Computed values

- wurtzite beryllium oxide, temperature: 300: DFT (r2SCAN) lattice thermal conductivity in its best direction at 300 K by the Boltzmann equation in r2SCAN 383.02 W/(m K), mean lattice thermal conductivity with one isotope of each element at 300 K by the Boltzmann equation in r2SCAN 387.07 W/(m K), share of the heat-carrying phonons' scattering that is by four-phonon collisions at 300 K by the Boltzmann equation in r2SCAN 5.1 %, free path beyond which half of the heat is carried at 300 K by the Boltzmann equation in r2SCAN 103.1 nm, lattice thermal conductivity along a at 300 K by the Boltzmann equation in r2SCAN 383.02 W/(m K), lattice thermal conductivity along b at 300 K by the Boltzmann equation in r2SCAN 383.02 W/(m K) [lab value: thermal conductivity 370 W/(m K) (bromellite, in the basal plane)]